compound; space group; theory; energy of mixing from BaNi2P4 and BaCu2P4 in the I4/mmm structure [meV/atom]
BaCuNiP₄; I4̄m2; PET-OMat-S (machine-learned potential); -0.616